compound	functional	remark	lg(k_fwd/s⁻¹) at 200 °C	lg(k_fwd/s⁻¹) at 300 °C	lg(k_fwd/s⁻¹) at 400 °C	log₁₀(k_−1/s⁻¹), reverse step, per site with θ = 1 for each reacting adsorbate, T = 300 °C
the reaction MoO2Br* → MoOBr* + O* on Mo(111)	harmonic transition-state theory on optB88-vdW//rev-vdW-DF2	the same calculation in rev-vdW-DF2 missed its lab check on barriers	4.2	5.7	6.8	8.4